## H-covered AlN(0001)-2×2 with N adatoms, neutral B atom on Al's site, 1.00 nm² cell
HSE06-D3(BJ)//r²SCAN+rVV10 results
remark: r2SCAN+rVV10 missed its lab check; includes a rearrangement of the surface; the dopant has lost some of that site's bonds
segregation energy from the fifth atomic layer to the top atomic layer (a site that bears an adatom) (negative if favourable): -0.19 eV
segregation energy from the fifth atomic layer to the third atomic layer (negative if favourable): -0.03 eV